Si0.5Ge0.5(100), with OH on each dimer's Si and H on its Ge, on alternate sides of the row, band of the Ge-H stretch of GeH bonded to Ge and two Si (mixed with the Ge-H stretch of GeH bonded to two Ge and Si; 2 modes per cell), cell covering 1.2 square nanometres / DFT (PBEsol) (remark: one random arrangement of the alloy) / average bond length for the stretching mode: 1.552 Å
an isolated pair of neutral Al and V atoms, lowest electronic state found, spin-unrestricted / scalar-relativistic PBE0 (remark: unlike r2SCAN's) / 2M_S at R = 0.8 Å: 2
Mo(c-C(CH2)CHCHCHCHCH)* → Mo* + c-C(CH2)CHCHCHCHCH* on Mo(110) / rev-vdW-DF2 (remark: this method missed its lab check) / activation energy from the adsorbed reactant: 0.65 eV
Cu2O(100) with a bridging OH density of 5.6 nm⁻², as a model of the native oxide on Cu, reaction O-H* + Mo(NMe2)4 → O-Mo(NMe2)3* + HNMe2 (Mo(NMe2)4 = tetrakis(dimethylamido)molybdenum), cell footprint 1.43 nm² / r2SCAN+rVV10 / Bader charge of the reacting O atom at the transition state: -1.17 e / Bader charge of the reacting H atom at the transition state: 0.53 e / Bader charge of the reacting Mo atom at the transition state: 1.86 e / Bader charge of the reacting N atom at the transition state: -1.19 e
Ir(acac)(CO)* → Ir(CO)* + acac* on Ir(111), acac: acetylacetonate / rev-vdW-DF2 (remark: the saddle has no imaginary mode on a rigid slab) / d(Ir–O) at the transition state for the bond being cleaved: 2.97 Å / net Bader charge on the adsorbate in the activated complex: -0.29 e / ZPE correction to the forward barrier: -0.06 eV
SiF4 adsorbed on Si(100)-(2×1), with one F on each dimer atom, coverage 0.85 per nm², intact / HSE06-D3//r2SCAN+rVV10 (remark: not checked against measurements) / E_slab+ads − E_slab − E_ads,free: -0.34 eV
AlN in the wurtzite structure, single-domain (0001) epitaxial film, +1% in-plane biaxial strain / DFT-LDA (remark: not checked against measurements) / elastic stiffness C11: 379 GPa / elastic stiffness C12: 129 GPa / elastic stiffness C13: 111 GPa / elastic stiffness C33: 340 GPa / elastic stiffness C44: 120 GPa
InGaZnO4 (amorphous, low density, 4.75 g/cm³), In atom (with a share of the trapped electrons; neighbours O at 2.13, 2.16, 2.16 and 2.20 Å; nearest metal In at 2.84 Å; 1.89 Å from the defect) at an O vacancy holding one H (charge -1; as H on metal; the missing O was bonded to 3 In; nearest metals In at 1.6 Å, In at 1.9 Å, In at 2.1 Å, Zn at 3.0 Å and Zn at 3.3 Å) / r2SCAN meta-GGA (remark: not checked against measurements; a learned potential made the glass; it may ionize in a larger cell; metals trap two of the electrons, and in HSE06 such forms are almost never as stable as charge +1; without the cell's charged background, about 0.2 eV higher per unit of positive charge; with the core hole its sign may differ) / initial-state In 1s core-level binding energy shift relative to the In average in the defect-free film: -0.36 eV / In 1s binding energy shift without final-state effects, relative to the same atom in the absence of the defect: 0.20 eV